Simulation summary

Calculations on ordered In0.5Ga0.5N (R3m) with PBEsol on HSE06 bands with spin–orbit coupling yield a hole drift mobility μ_p (⊥ c, T = 300 K) of 120.6 cm²/Vs, a μ_h along c at 300 K of 35.97 cm²/Vs, an average μ_h in the strain plane at 300 K of 120.6 cm²/Vs and a μ_h,⊥ (⊥ to strained plane, T = 300 K) of 35.97 cm²/Vs.